DFT results

[optB88-vdW] PdPt3Ca2Si4 (space group C222), neutral platinum monovacancy (5-fold site), 30-atom cell: DOS within ~0.4 eV of EF = 0.439 states/eV per atom
[HSE] Ag4Al7 (space group P1), neutral Al-on-Ag antisite (site 3 of 4), 33-atom cell: DOS within ~0.4 eV of EF = 0.266 states/eV per atom